According to DFT-r2SCAN, PdPtSn8 [C222] has a cell volume per atom of 24.1 Å³ per atom.